Simulation summary

We ran ωB97M-V//ωB97X-D3(BJ) on gaseous Ta(iPr)Cl4 (name: tetrachloro(isopropyl)tantalum) and found that its energy change of the cation on relaxation from the neutral geometry is -1.53 eV and its energy change on structural relaxation of the anion after vertical electron attachment is -0.28 eV.